DFT results

Task: estimate the HSE06 on r2SCAN geometries result for a Zn atom (bonded to 4 O at 1.92 to 2.01 Å) in underdense amorphous InGaZnO$_4$ of density 4.75 g/cm³ (quenched, defect-free, sample ID 1) (remark: such values missed their lab check; a learned potential made the glass).
Answer: ⁶⁷Zn quadrupolar coupling constant C_Q 19.1 MHz

Q: What does r2SCAN+rVV10 give for an inhibitor layer of (tert-butyl)(dimethylamino)dimethylsilane (bound by SiMe2(tBu)(NMe2) + H* → SiC6H15* + C2H7N) on model SiOCH: methylated a-SiO$_2$, 2.8 Si-CH$_3$ nm⁻², 1.4 OH nm⁻² (supercell area of 1.45 nm²) (remark: this method missed its lab check on layers' densities and losses; one more molecule would fit; one patch of a glass that a learned potential made; the slab may have a lower form)?
A: The saturation uptake per unit area, until sites run out or further molecules gain over 0.6 eV less than the first is 0.7 molecules per nm².